{"formula": "MgCsRbBr2Cl2", "sg": "I4mm, No. 107", "xc": "HSE06", "remark": "doubtful: it includes the strain energy of another functional's geometry", "mixing enthalpy with respect to I4mm RbCsMgCl4 and I4mm RbCsMgBr4 [meV/atom]": -16.30}